{"formula": "hydroxylated monoclinic ZrO2(-111), with 4.5 bridging OH per nm²", "case": "surface Zr atom (bonded to 6 O, and to Cl of the adsorbate; 1.7 Å below the adsorbate-free surface's top heavy atom) beside reacted Cl2 (split into Cl (on Zr) and ClHO (with OH from the slab, on Zr)), coverage 0.75 per nm²", "xc": "PBEsol ΔSCF on r2SCAN+rVV10 geometries", "remark": "its lab check passed, but had no case like this; other products may be lower; less sure for a transition metal in a compound", "binding energy offset of the zirconium 3d5/2 photoemission peak from the substrate's own peak [eV]": 0.05}